Simulation summary

* Pd (space group Fm-3m), helium interstitial, ground-state configuration, He adjacent to 6 Pd: r2SCAN (remark: run without spin, though r2SCAN would give the crystal moments) minimum He-Pd distance 2.12 Å, shortest distance from He to any Pd site of the undistorted host lattice 1.96 Å